When Cu4In7Sb [#160] is calculated with SevenNet-0 (machine-learned potential), the Hill shear modulus is 10.42 GPa, the Hill-averaged Young's modulus is 29.45 GPa, the c11 is 71.24 GPa, the c12 is 48.80 GPa, the c13 is 49.52 GPa and the c33 is 68.80 GPa.
When HfNbAlC [#164] is calculated with PET-MAD-S 1.6 (machine-learned potential), the Hill shear modulus is 115.7 GPa, the Hill-averaged Young's modulus is 276.7 GPa, the c11 is 294.0 GPa, the c12 is 65.29 GPa, the c13 is 90.65 GPa and the c33 is 281.7 GPa.
When CsZn2Al2 [I4/mmm] is calculated with r2SCAN+D3(BJ), the density of states within about 0.2 eV of the Fermi energy is 0.581 states/eV per atom.
We ran HSE06@PBE on a two-dimensional structure of SnPtS4 (ε_biax = +3.6% in plane) and found that its theoretical smallest direct gap is 2.566 eV.
When TaNbS2Se2 [#187] is calculated with PBEsol, the density of states within about 0.2 eV of the Fermi energy is 0.847 states/eV per atom.
We ran PET-MAD-S 1.6 (machine-learned potential) on lithium indium telluride [#156] (+2.25% biaxial strain in (0001), no Poisson relaxation) and found that its lowest zone-center optical phonon frequency (negative if imaginary) is 35.58 1/cm.
When MgZn7O8 [#6] (-1.6% uniaxial strain parallel to [010]) is calculated with PET-OMat-S (machine-learned potential), the average volume per atom is 12.3 Å3/atom.
When TiCr3Al2C2 [P3m1] is calculated with PBEsol, the average volume per atom is 11.4 Å3/atom.
We ran PBEsol on NiAs-type manganese(II) selenide (+3% biaxial strain in (0001), no Poisson relaxation) and found that its largest local spin magnetic moment μ_spin is 4.144 μ_B.
When Li3Pb [#225] is calculated with PBEsol, the density of states within about 0.2 eV of the Fermi energy is 0.319 states/eV per atom and the average vF is 8.380 10⁵ m/s.
We ran LDA on B2 CuZr ((111) in-plane biaxial strain of +3%) and found that its unit-cell parameter a is 3.227 Å, its density is 7.668 g cm⁻³, its avg. NN distance rNN is 2.686 Å, its minimum distance from Cu to its nearest neighbors is 2.686 Å and its longest center-to-vertex distance in the Cu coordination polyhedron is 2.829 Å. When unstrained CuZr (CsCl type, Pm-3m) is measured, a = 3.262 Å. When unstrained CuZr (amorphous, metallic glass) is measured, the density is 7.33 g/cm³.
We ran PBEsol on BaPbS2 [#166] (-2% uniaxial strain parallel to [11-20]) (remark: doubtful) and found that its directionally averaged hole effective mass (harmonic mean) is 0.350 m0.